HSE06 + SOC run on monoclinic TaZrBa₂S₆ (#14), electron transport finished: thermoelectric power (TEP) at 300 K with doping of 1e+18 per cubic centimetre = -9 uV/K, thermoelectric power (TEP) at 300 K with doping of 1e+19 per cubic centimetre = -9 uV/K, thermoelectric power (TEP) at 300 K with doping of 1e+20 per cubic centimetre = -9 uV/K, thermoelectric power (TEP) at 300 K with doping of 1e+21 per cubic centimetre = -7 uV/K
HSE06 + SOC run on monoclinic PdHg₂Rb₂Cl₈ (#12), electron transport finished: thermoelectric power (TEP) at 300 K with doping of 1e+18 per cubic centimetre = -687 uV/K, thermoelectric power (TEP) at 300 K with doping of 1e+19 per cubic centimetre = -488 uV/K, thermoelectric power (TEP) at 300 K with doping of 1e+20 per cubic centimetre = -290 uV/K, thermoelectric power (TEP) at 300 K with doping of 1e+21 per cubic centimetre = -83 uV/K